Simulation summary

Compound	Case	Theory	Remark	Areal density of contacts from the film's Ga to the electrode's Al [per nm²]	Shortest length of contacts from the film's Ga to the electrode's Al [Å]	Mean length of contacts from the film's Ga to the electrode's Al [Å]
shorted thin-film capacitor of wurtzite-structured Ga0.67Sc0.33N(0001) with Al-terminated IrAl(001) as top and bottom electrodes	8 cation planes thick, ordered alloy with zigzag chains of the rarer cation, CsCl-type IrAl strained to fit the film, abrupt single-domain model, at the interface that the polarization points away from	r2SCAN+rVV10	not checked against measurements	4.7	2.86	2.89